We ran r²SCAN on interstitial Re in amorphous TaC (initial guess: largest voids, structure relaxed, mean across sites) (remark: this method missed its lab check; a learned potential made the glass; the glass settled further at some sites; an estimate, as the glass settled further at some sites; other atoms move most in some hops; single hops understate the barrier to diffusion) and found that its transition-state solution energy for the easiest hop, relative to bulk rhenium is 1.70 eV.
We ran PBEsol on r2SCAN geometries on an extra Al atom in amorphous NbN (relaxed from the largest voids, mean over sites) (remark: the same calculation in r2SCAN missed its lab check; a learned potential made the glass; an estimate, as the glass settled further at some sites; the glass settled further at some sites; single hops understate the barrier to diffusion) and found that its transition-state solution energy for the easiest hop, relative to bulk aluminum is 1.33 eV.